- the reaction RuO4* → RuO3* + O* on Ru(0001) precovered with 5.9 CO per nm², 1.02 nm² cell: RPBE//rev-vdW-DF2 (remark: an adsorbed state may be short-lived; it may split as it lands) activation barrier from the adsorbed reactant 0.02 eV